CaPdGa11 [P-1] by r²SCAN → density of states within about 0.4 eV of the Fermi energy 0.334 states/eV per atom
Hf5NbN6 [R32], Nb_Hf^× (site 2 of 2), supercell size: 48 atoms by HSE06 → density of states within about 0.4 eV of the Fermi energy 0.241 states/eV per atom
La2YRh4Sb3 [P-4m2], Rh_i^×, supercell size: 30 atoms by r²SCAN+D3(BJ) → density of states within about 0.4 eV of the Fermi energy 0.635 states/eV per atom
Co2Si-type Pd2Sn by r²SCAN-L → density of states within about 0.4 eV of the Fermi energy 0.348 states/eV per atom